Calculated properties

thermal ALD of CuAl on Al/Cu-terminated η2-CuAl(001) (axes b < c < a) from Cu(hfac)(vtms), then Al(N(CH3)2)3, then H2, doses: 10 Pa for 2 s then 100 Pa for 10 s then 100 Pa for 10 s, with 5 s purges, hfac: hexafluoroacetylacetonate, vtms: vinyltrimethylsilane, SiC5H12 by a mean-field microkinetic model on r2SCAN+rVV10//rev-vdW-DF2 (worse than guessing on published processes) (remark: this model missed its lab check; the precursor already loosens a ligand as it lands; the model has no sink for the precursor's carbon, so any that stays limits growth; saturation is unsure, as dense layers rebuild the surface; no growth of CuAl, with solid Al2O3 favoured; that may be false, as this functional puts deposition too far uphill; the co-reactant alone keeps depositing its own metal) → net areal density of Al atoms added per cycle at 200 °C 0.00 atoms/nm², net areal density of Cu atoms added per cycle at 200 °C 0.00 atoms/nm²
thermal ALD of RuAl on Al/Ru-terminated RuAl(110) from Ru(acac)3, then AlH3(N(CH3)3), doses: 10 Pa for 2 s then 100 Pa for 10 s, with 5 s purges, acac: acetylacetonate by a mean-field microkinetic model on r2SCAN+rVV10//rev-vdW-DF2 (worse than guessing on published processes) (remark: this model missed its lab check; the precursor already loosens a ligand as it lands; the model has no sink for the precursor's carbon, so any that stays limits growth; the slab's lower magnetic state isn't used; the cycles deposit an excess of the co-reactant's metal, with solid AlN favoured; the co-reactant alone keeps depositing its own metal) → net areal density of Al atoms added per cycle at 300 °C 1.2e+07 atoms/nm², net areal density of Ru atoms added per cycle at 300 °C 0.11 atoms/nm²
thermal ALD ZrAl<sub>3</sub> on an Al-terminated ZrAl3-type (D0_23, tI16) ZrAl<sub>3</sub> (110) substrate, with a ZrBr<sub>4</sub> dose followed by an Al(CH<sub>3</sub>)<sub>3</sub> dose, doses: 10 Pa for 2 s then 100 Pa for 10 s, with 5 s purges by a mean-field microkinetic model on RPBE//rev-vdW-DF2 (worse than guessing on published processes) (remark: this model missed its lab check; saturation is unsure, as dense layers rebuild the surface; no growth of ZrAl3; that may be false, as this functional puts deposition too far uphill) → net areal density of Al atoms added per cycle at 100 °C -0.028 atoms/nm², net areal density of Zr atoms added per cycle at 100 °C 0.021 atoms/nm²
thermal ALD of CuAl2 on Al/Cu-terminated θ-CuAl2(101) from Cu(hfac)(cod), then Al(N(CH3)2)3, then H2, doses: 10 Pa for 2 s then 100 Pa for 10 s then 100 Pa for 10 s, with 5 s purges, cod: 1,5-cyclooctadiene, hfac: hexafluoroacetylacetonate by a mean-field microkinetic model on r2SCAN+rVV10//rev-vdW-DF2 (worse than guessing on published processes) (remark: this model missed its lab check; the precursor already loosens a ligand as it lands; the model has no sink for the precursor's carbon, so any that stays limits growth; saturation is unsure, as dense layers rebuild the surface; no growth of CuAl2, with solid C favoured; that may be false, as this functional puts deposition too far uphill) → net areal density of Al atoms added per cycle at 200 °C 0.00 atoms/nm², net areal density of Cu atoms added per cycle at 200 °C 0.00 atoms/nm²